Crystal  Space group  Functional  Magnetic moment per atom [μB per atom]
Ga$_3$BaSbO$_5$  Imma, No. 74  r²SCAN  0.00